First-principles data

compound  space group  functional  remark  theoretical energy band gap [eV]
O8 Si3 Zr1  Cmmm  GGA-PBEsol  doubtful  2.89